| formula | space group | case | functional | result | experimental value |
|---|---|---|---|---|---|
| cubic BAs | F4̄3m, No. 216 | ε_biax = +1.5% in the (001) plane | GW (G₀W₀@PBEsol) | theoretical E_g 1.44 eV | unstrained BAs (zincblende, F-43m): band gap 1.82 eV |
| BeCdSSe | P3m1 | -3.6% biaxial strain in the (0001) plane, other dimensions held | PET-OMat-S (machine-learned potential) | strain energy per atom 21.52 meV atom⁻¹; average in-plane normal stress (+ tensile, − compressive) -4.781 GPa | - |
| rocksalt CaSe | Fm3̄m, No. 225 | external pressure of 2 GPa | MS2 | harmonic average of the effective mass of holes over crystal directions 0.431 m0 | - |
| AuCu3-type Pd₃La | - | - | PET-OMAD-S (machine-learned potential) | G_Hill 114.4 GPa; Hill Young's modulus E_H 295.3 GPa; elastic stiffness coefficient c11 309.6 GPa; elastic stiffness coefficient c12 197.5 GPa; elastic stiffness coefficient c44 183.7 GPa; highest zone-center phonon frequency of the computed cell 220.4 1/cm | - |
| alpha-Ta2C | P-3m1 | -1.2% biaxial strain in the (0001) plane | PET-MAD-S 1.6 (machine-learned potential) | strain energy per atom 5.740 meV atom⁻¹; average in-plane normal stress (+ tensile, − compressive) -5.506 GPa | - |
| beta-cristobalite SiO2 | I-42d | - | rSCAN | theoretical E_g 6.55 eV | SiO2 (quartz, P3121): band gap 9.0 eV (approximate) |
| LaSnPb2 | P4/mmm | - | DFT-PBEsol | electronic density of states near the Fermi level (within about 0.4 eV) 0.592 states/eV per atom; G_Hill 26.33 GPa; Hill Young's modulus E_H 68.56 GPa; highest zone-center phonon frequency of the computed cell 128.9 1/cm; excess enthalpy over a mechanical mixture of Pm3̄m LaPb₃ and Pm3̄m LaSn₃ 7.270 meV atom⁻¹; Poisson's ratio (Voigt–Reuss–Hill average) 0.302 | - |
| NiHf₂ | I4/mcm, No. 140 | - | DFT (LDA) | electronic density of states near the Fermi level (within about 0.2 eV) 0.960 states/eV per atom | - |